Computed values

At the r2SCAN with HSE06 band edges level, a sulfur-on-oxygen substitution in molybdenum(VI) oxide (Pna21) (lattice site 4a (0.2 0.29 0.46), growth environment most favourable for its incorporation) (remark: further charges may be stable) shows a charge-state +4 formation energy (EF at the VB maximum) of -6.11 eV, a charge-state +3 formation energy (EF at the VB maximum) of -3.59 eV, a charge-state +2 formation energy (EF at the VB maximum) of -1.38 eV, a charge-state +1 formation energy (EF at the VB maximum) of 1.19 eV, a charge-state 0 formation energy (EF at the VB maximum) of 3.53 eV and a charge-state -1 formation energy (EF at the VB maximum) of 6.83 eV. At the r2SCAN with HSE06 band edges level, Zr on Lu's site in LuBiO3 (C2/c) (site 4c at 0.25 0.25 0, in the growth that favours it most) shows a charge-state +1 formation energy (EF at the VB maximum) of -2.24 eV, a charge-state 0 formation energy (EF at the VB maximum) of 1.02 eV and a charge-state -1 formation energy (EF at the VB maximum) of 4.56 eV.